rubidium oxide (111) [Fm3̄m] with a silver (111) [Fm3̄m] overlayer
functional: r²SCAN+rVV10
minimum interfacial distance: 3.36 Å
dipole potential step across the interface: 2.87 eV

lanthanum aluminate (110) [Pm3̄m] with a beryllium (101̄0) [P6₃/mmc] overlayer
functional: r²SCAN+rVV10
minimum interfacial distance: 1.60 Å
dipole potential step across the interface: 1.24 eV